DFT results

Task: estimate the r2SCAN+rVV10 result for I2 O1 V2 (I4/mmm).
Answer: bulk modulus 34 GPa

Task: estimate the r2SCAN result for Al4GeC2 (P63/mmc).
Answer: net magnetic moment μ 0.00 Bohr magnetons per atom

Q: What does HSE06 give for Bi1 O6 Pa1 Pu1 (C2/m)?
A: The HSE06 Young's modulus is 184 GPa, the HSE06 shear modulus G is 68 GPa, the B (HSE06) is 197 GPa and the characteristic acoustic impedance is 55.6 MRayl.

Task: estimate the PET-MAD, harmonic, on a structure that the potential relaxed and DFT didn't result for Au3 Ir2 (Pmmn).
Answer: wavenumber of the lowest-lying q = 0 optical phonon computed with an ML potential (negative for an unstable mode) 3 1/cm, highest Γ-point phonon frequency without LO-TO splitting (machine-learning potential) 175 1/cm, minimum phonon frequency over cell-doubling q-points with a machine-learned interatomic potential (negative values denote imaginary frequencies) 1 1/cm, frequency of the most unstable phonon mode with a machine-learned interatomic potential (negative, or 0 if all modes are stable) 0 1/cm, upper limit of the phonon spectrum predicted by an ML potential 199 1/cm and average phonon frequency from a machine-learning interatomic potential 103 1/cm

Task: estimate the HSE06 result for In6 Na9 S16 V1 (P2).
Answer: net magnetic moment μ 0.00 Bohr magnetons per atom

Q: What does r2SCAN give for Ge2 V1 Zr1 (P3̄m1)?
A: The atomic volume is 18.8 Å³ per atom.

Task: estimate the r2SCAN result for Al1 Nb2 O6 (P4₂/mnm).
Answer: net magnetic moment μ 0.00 Bohr magnetons per atom

Task: estimate the PBEsol+DMFT at 600 K with a fixed double counting, paramagnetic result for C1 Cr3 Ge1 (Cmcm) (double counting: fixed, bands: pbesol, kelvin: 600).
Answer: paramagnetic DMFT band gap 0.0 eV, DMFT mass enhancement 2.08, DMFT-calculated electronic heat capacity coefficient per f.u. 32.6 mJ/(mol K²), largest persistent on-site moment along one axis in the paramagnetic DMFT solution 1.17 μB and highest DMFT-calculated instantaneous local moment along the quantization axis 2.31 μB